Computed values

We ran r2SCAN-D4//ωB97X-D3(BJ) on the gas-phase dissociation AuCl(CNMe) → Au(CNMe) + Cl (CNMe: methyl isocyanide) (remark: not checked against measurements) and found that its dissociation energy at 0 K is 4.84 eV.